* melt-quenched amorphous InGaZnO₄ (quench rate 3 K/ps), O atom (bonded to 2 In and 1 Ga at 1.83 to 2.12 Å), defect-free, quenched sample 2: HSE06 on r²SCAN geometries (remark: such values missed their lab check; a learned potential made the glass) oxygen-17 quadrupolar coupling C_Q 5.85 MHz
* amorphous oxide with a metal composition of In:Ga:Zn = 2:3:1, O atom (bonded to 2 In, 1 Ga and 1 Zn at 1.97 to 2.22 Å), defect-free, quenched sample 2: HSE06 on r²SCAN geometries (remark: such values missed their lab check; a learned potential made the glass) oxygen-17 quadrupolar coupling C_Q -1.70 MHz
* amorphous Ga2O3, O atom (bonded to 3 Ga at 1.82 to 1.89 Å), defect-free, quenched sample 4: LAK on r²SCAN geometries (remark: such values missed their lab check; a learned potential made the glass) oxygen-17 quadrupolar coupling C_Q 4.65 MHz
* amorphous oxide with a metal composition of In:Ga:Zn = 5:1:3, O atom (bonded to 3 In and 1 Zn at 1.93 to 2.26 Å), defect-free, quenched sample 2: r²SCAN with semicore states (remark: such values missed their lab check; a learned potential made the glass) oxygen-17 quadrupolar coupling C_Q 2.24 MHz